First-principles data

1. initially bare Si(100), with buckled dimers (p(2×2)), after adding 16.9 F per nm², one impact of a neutral 25 eV Ar atom, incident along the normal, aimed at a point 0.1 Å from the highest Si atom, on a line that passes 1.43 Å from F 0.7 Å above the top and 1.53 Å from F 0.7 Å above the top, slab at 0 K: r²SCAN+rVV10 on r²SCAN geometries (remark: not checked against measurements; one trajectory, not a mean) lasting energy change (of the relaxed slab and whatever left it, at rest, over the untouched slab and the free projectile) 4.65 eV
2. wet-etch step in which H3PO4 in water breaks the Sn-O bond of the SnO2 cluster model Sn(OH)3-OSn(OH)3, no further explicit waters, etchant at 1 mol/L, a path on which the metal first binds the new group: ωB97M-V/C-PCM//B3LYP-D4 (remark: this method missed its lab check; includes the metal's uptake of water; the metal may hold too few waters; forms with a further bridge, which can be much lower, were left out) Gibbs energy of the reactant complex relative to the separated reactants (25 °C) 5.5 kJ/mol, Gibbs energy of the first transition state relative to the separated reactants (Sn-O forms and H transfer, 25 °C) -7.0 kJ/mol, Gibbs energy of the first intermediate relative to the separated reactants (with the bond whole and a new group other than water on the metal, 25 °C) -51.0 kJ/mol, Gibbs energy of the second transition state relative to the separated reactants (Sn-O forms and H transfer, 25 °C) 11.1 kJ/mol, Gibbs energy of the second intermediate relative to the separated reactants (with the bond whole and a new group other than water on the metal, 25 °C) -33.5 kJ/mol, Gibbs energy of the third transition state relative to the separated reactants (Sn-O breaks, 25 °C) -32.6 kJ/mol
3. gaseous Nb(CH3CH2O)Cl4: ωB97X-D3(BJ) dipole moment 4.66 D
4. clean InP(110), band of the antisymmetric Hf-Cl stretch of Cl bonded to Hf and In (one mode per cell) at the reacting site after the step HfCl4 → HfCl3* + Cl*, 1.5 nm² cell: PBEsol (remark: not checked against measurements; the product may have lower forms) infrared intensity (per cell, field normal to the surface) 4.7 km/mol